With DFT-PBE, we obtain for C14 ScFe2 (P63/mmc) (-3% biaxial strain in the (10-10) plane) a calculated energy gap of 0.0 eV.

With DFT-r2SCAN, we obtain for CoNa2O10V3 (Pm, #6) a total magnetic moment per atom of 0.2 Bohr magnetons per atom.

Calculations on CPbSiSn (P3m1, #156) (at 8 gigapascals) with rev-vdW-DF2 yield a dilatation ΔV/V of -8.760 %.

With MS2, we obtain for In2Ga2AlP5 (C2) (Imm2 order) a calculated energy gap of 1.7 eV.